[rev-vdW-DF2] (101) surface of α-cristobalite SiO2 with 4.9 Q³ silanols/nm², band of the Hf-O stretch of O bonded to C and Hf (mixed with the bend of OH bonded to Hf and Si; one mode per cell) at the reacting site after the step O-HfCl3* + MeOH → O-HfCl2(OMe)* + HCl (earlier: HfCl4 binds at O-H and loses Cl as HCl), cell area 1.6 nm² (remark: such values missed their lab check in r2SCAN+rVV10; the product may have lower forms; less sure, as it couples to atoms that were held): harmonic frequency ω = 485 cm^-1